C14H14AgClN4O6 [C2/c] by r2SCAN+rVV10 → elastic constant (C46) 5.6 GPa
MnFeIr4Ga2 [P4/mmm] by DFT (r2SCAN) → elastic constant (C11) 409 GPa, elastic constant (C12) 137 GPa, elastic constant (C13) 198 GPa, elastic constant (C33) 345 GPa, elastic constant (C44) 136 GPa, elastic constant (C66) 75.0 GPa
orthorhombic Y₆RuRh₅ [Cmmm] by DFT (r2SCAN) → elastic constant (C11) 174 GPa, elastic constant (C12) 95.3 GPa, elastic constant (C13) 84.2 GPa, elastic constant (C22) 174 GPa, elastic constant (C23) 84.6 GPa, elastic constant (C33) 185 GPa
monoclinic Sr₂ZnRhO₆ [P2₁/c] by DFT (r2SCAN) → elastic constant (C46) -2.6 GPa
K3Al2(PO4)3 [Pna21] by DFT (r2SCAN) → elastic constant (C44) 20.0 GPa, elastic constant (C55) 26.9 GPa, elastic constant (C66) 20.8 GPa
hexagonal MoCo₅ [P6̄2m] by DFT (r2SCAN) → elastic constant (C11) 379 GPa, elastic constant (C12) 213 GPa, elastic constant (C13) 121 GPa, elastic constant (C33) 350 GPa, elastic constant (C44) 86.4 GPa
monoclinic alumina (Al₂O₃) [C2/m] by DFT (r2SCAN) → elastic constant (C46) -47.2 GPa
Ca2Mn2O5 [Pbam] by r2SCAN+U → elastic constant (C11) 175 GPa, elastic constant (C12) 97.3 GPa, elastic constant (C13) 78.3 GPa, elastic constant (C22) 156 GPa, elastic constant (C23) 69.8 GPa, elastic constant (C33) 305 GPa
monoclinic Mg₂Rh₃O₈ [C2/m] by DFT (r2SCAN) → elastic constant (C44) 58.8 GPa, elastic constant (C55) 46.4 GPa, elastic constant (C66) 34.2 GPa, elastic constant (C15) 24.1 GPa, elastic constant (C25) -14.2 GPa, elastic constant (C35) -1.3 GPa
tetragonal LaTiTaIr₂ [I4̄m2] by DFT (r2SCAN) → elastic constant (C11) 245 GPa, elastic constant (C12) 117 GPa, elastic constant (C13) 118 GPa, elastic constant (C33) 206 GPa, elastic constant (C44) 35.1 GPa, elastic constant (C66) 65.6 GPa
monoclinic SnSi(PO₄)₂ [C2/m] by DFT (r2SCAN) → elastic constant (C46) -16.6 GPa
triclinic In₄Ga [P1̄] by DFT (r2SCAN) → elastic constant (C44) 9.6 GPa, elastic constant (C55) 7.7 GPa, elastic constant (C66) 9.2 GPa, elastic constant (C14) -0.4 GPa, elastic constant (C15) 3.5 GPa, elastic constant (C16) 3.7 GPa
Sr2LaTaN4 [Pmn21] by DFT (r2SCAN) → elastic constant (C44) 46.0 GPa, elastic constant (C55) 42.3 GPa, elastic constant (C66) 1.4 GPa
orthorhombic Mn₃Al₅ [Cmmm] by DFT (r2SCAN) → elastic constant (C44) 104 GPa, elastic constant (C55) 108 GPa, elastic constant (C66) 103 GPa
Nb2Ni7 [C2/m] by DFT (r2SCAN) → elastic constant (C46) 10.4 GPa
monoclinic Y₂ScCrS₆ [P2₁/c] by DFT (r2SCAN) → elastic constant (C46) 0.2 GPa
monoclinic barium chromate(V) (Ba₃Cr₂O₈) [C2] by r2SCAN+U → elastic constant (C11) 113 GPa, elastic constant (C12) 53.6 GPa, elastic constant (C13) 55.9 GPa, elastic constant (C22) 116 GPa, elastic constant (C23) 55.6 GPa, elastic constant (C33) 158 GPa
monoclinic Fe₂Pd₆Ag [C2/m] by DFT (r2SCAN) → elastic constant (C11) 245 GPa, elastic constant (C12) 131 GPa, elastic constant (C13) 119 GPa, elastic constant (C22) 210 GPa, elastic constant (C23) 157 GPa, elastic constant (C33) 230 GPa
monoclinic Ba₂CuAu₂ [C2/m] by DFT (r2SCAN) → elastic constant (C46) 1.3 GPa
Sc2HfNi4Ge2Si2 [Immm] by DFT (r2SCAN) → elastic constant (C44) 96.1 GPa, elastic constant (C55) 92.5 GPa, elastic constant (C66) 116 GPa
Sr2ZnSb2 [Cmc21] by r2SCAN+rVV10 → elastic constant (C44) 18.0 GPa, elastic constant (C55) 30.1 GPa, elastic constant (C66) 35.0 GPa
orthorhombic Hf₄InSn [Cmmm] by DFT (r2SCAN) (remark: elastically unstable) → elastic constant (C11) 204 GPa, elastic constant (C12) 90.9 GPa, elastic constant (C13) 58.6 GPa, elastic constant (C22) 159 GPa, elastic constant (C23) 91.6 GPa, elastic constant (C33) 205 GPa
B4O5F2 [C2/m] by r2SCAN+rVV10 (remark: elastically unstable) → elastic constant (C44) -0.8 GPa, elastic constant (C55) 17.0 GPa, elastic constant (C66) -19.6 GPa, elastic constant (C15) -2.2 GPa, elastic constant (C25) -0.2 GPa, elastic constant (C35) -6.3 GPa
MgHfB4 [P6/mmm] by DFT (r2SCAN) → elastic constant (C11) 553 GPa, elastic constant (C12) 34.6 GPa, elastic constant (C13) 51.4 GPa, elastic constant (C33) 354 GPa, elastic constant (C44) 84.0 GPa